Calculated properties

[PET-OMat-S (machine-learned potential)] SiGe5N8 (Pm), +1.5% uniaxial strain along [001], other dimensions held: elastic strain energy = 2.527 meV per atom, uniaxial stress (tension positive) = 4.368 GPa
[GFN1-xTB (tight binding)] Ge7Si3 (R3m), +3% biaxial strain in the (0001) plane, other dimensions held: elastic strain energy = 20.86 meV per atom, half-trace of the in-plane stress tensor (compression negative) = 4.257 GPa
[GGA-PBE] wurtzite BeTe, (0001) biaxial strain, ε_∥ = -3.6%, ε_⊥ = 0: elastic strain energy = 29.62 meV per atom, half-trace of the in-plane stress tensor (compression negative) = -6.233 GPa
[MACE-MPA-0 (machine-learned potential)] Mn2P2O7 (P21/c), +0.8% biaxial strain in the (001) plane (remark: not the ground state): elastic strain energy = 0.686 meV per atom, half-trace of the in-plane stress tensor (compression negative) = 1.152 GPa